MACE-MPA-0 (machine-learned potential) run on TaVC (P3m1) finished: bulk modulus K = 248 GPa
GGA-PBE run on ordered Sn0.2Si0.8C (#8), neutral carbon vacancy (site 3 of 5), 30-site supercell (remark: doubtful: the moment doesn't fit the electron count, so bands are partly filled on this k-mesh) finished: net magnetic moment of the simulation cell (spin only) = 1.362 μ_B, maximum site-projected spin moment = 0.148 μ_B
GGA-PBE run on ZnSiSb2 (#160) finished: unit cell dimension a = 4.337 Å, unit-cell edge length c = 21.07 Å, theoretical density = 4.891 g/cm3, average nearest-neighbor distance ⟨dNN⟩ = 2.612 Å, min. internuclear distance = 2.569 Å
BLYP run on Cu-Sn compound Cu3Sn (#194), (0001) surface plane, film 4.2 angstroms in thickness (remark: doubtful: it includes the strain energy of another functional's geometry) finished: surface formation energy = 0.29 J/m^2
GGA-PBE run on Mn-Zn compound MnZn3 (#194), (0001) surface plane, film 8.7 angstroms in thickness finished: vacuum work function = 4.29 eV
r²SCAN run on delta-WN(11-20) surface (#187), film 14.3 angstroms in thickness (remark: doubtful: it includes the strain energy of another functional's geometry) finished: surface formation energy = 1.85 J/m^2
HSE run on GaAlB4N6 (#8), aluminum-site tin, 1 out of 6 finished: calculated width of the largest electronic gap close to EF = 3.204 eV, calculated energy gap between occupied and unoccupied states = 1.147 eV, net magnetic moment of the simulation cell (spin only) = 1 μ_B, maximum site-projected spin moment = 0.187 μ_B
TPSS run on K2PtC2 (P-3m1), (11-20) surface, 10.2 Å film finished: electron affinity (EA) = 1.44 eV
LDA run on Sn2S2SeTe (#156), at a (0001) biaxial strain of -2%, indices referred to the ordered structure's axes finished: electronic density of states near the Fermi level (within about 0.4 eV) = 0.263 states/eV per atom
PET-MAD-S 1.6 (machine-learned potential) run on titanium molybdenum nitride Ti3MoN2 (#44) finished: V/N = 12.3 Å3/atom
GGA-PBE run on CsCl-type CaTl, neutral interstitial hydrogen, Tl-rich environment, 32 atoms per supercell finished: formation energy = 0.33 eV
GGA-PBE run on ordered K0.75Rb0.25H (#221) finished: formation energy = -0.31 eV/atom